Calculated properties

Within transition-state theory on HSE06-D3(BJ)//r2SCAN+rVV10, the reaction O-[C3H9Si]* + HfCp2Cl2 → O-Hf(C5H5)2Cl* + [C3H9Si]Cl (HfCp2Cl2 = dichlorobis(cyclopentadienyl)hafnium) at a full inhibitor layer of (dimethylamino)trimethylsilane (bound by SiMe3(NMe2) + H* → SiC3H9* + C2H7N; 2.8 per nm²) on amorphous SiO2 with 4.1 OH per nm² (1.45 nm² cell, gas at 10 Pa) (remark: not checked against measurements; a higher saddle may lie on the way; one patch of a glass that a learned potential made; the slab has a lower form; with estimated vibrations) is found to have an Arrhenius Ea of the reaction from the adsorbed state at 250 °C of 2.83 eV, a log10 of the first-order rate constant for reaction of the adsorbed species, in s⁻¹, at 250 °C of -16.7, a log10 of the reverse rate constant in s⁻¹ at 250 °C of -5.9 and a log10 of the reactive sticking probability at 250 °C of -28.4.
Within r²SCAN, an O atom (bonded to 2 In and 2 Zn; 2.68 Å from the defect) at interstitial H (charge -1; as H on metal; nearest metals Zn at 1.7 Å, In at 1.8 Å, Zn at 2.8 Å, In at 2.8 Å and Ga at 2.9 Å) in amorphous InGaZnO4 (a-InGaZnO4) (remark: not checked against measurements; a learned potential made the glass; usually not the lowest form at this charge; without the cell's charged background, about 0.2 eV higher per unit of positive charge; with the core hole its sign may differ) is found to have an initial-state O 1s core-level shift (CLS) from the mean O binding energy in the defect-free film of -0.38 eV and an O 1s BE shift (initial state only, same atom, defective minus pristine) of -0.09 eV.